r2SCAN+rVV10//rev-vdW-DF2 run on additional H adatom on Rh(111) already carrying 7.9 H atoms/nm², lateral cell area: 1.01 nm² (remark: the same calculation in rev-vdW-DF2 missed its lab check on clean surfaces; the slab's lower magnetic state isn't used) finished: E_form (ref. H2(g)) = -0.56 eV, shift in adsorption energy vs. the clean surface (positive if weaker) = 0.07 eV
rev-vdW-DF2 run on CH3C(CH)CHC(CH3)CH2O adsorbed on Ru(0001) (remark: this method missed its lab check) finished: ΔE_form with CH4, H2O and H2 gases as the energy reference = 4.54 eV